{"formula": "(112̄0)-oriented BaLaNO surface", "sg": "R3m", "case": "d_slab = 11.3 Å", "xc": "vdW-DF", "remark": "doubtful: it includes the strain energy of another functional's geometry", "surface energy per unit area [J/m²]": 1.04}
{"formula": "(112̄0)-oriented intermetallic Ag₃Cu₄ surface", "sg": "R3̄m", "case": "d_slab = 5.5 Å", "xc": "DFT (PBEsol)", "surface energy per unit area [J/m²]": 1.36}
{"formula": "(100)-oriented intermetallic Fe₂CoNi₃ surface", "sg": "Cmmm", "case": "d_slab = 3.5 Å", "xc": "r2SCAN+rVV10", "remark": "doubtful: it includes the strain energy of another functional's geometry", "surface energy per unit area [J/m²]": 2.83}
{"formula": "Co5Cu2", "sg": "R-3m", "case": "(11-20) surface, 3.7 Å film", "xc": "r2SCAN+rVV10", "remark": "doubtful: it includes the strain energy of another functional's geometry", "surface energy per unit area [J/m²]": 2.64}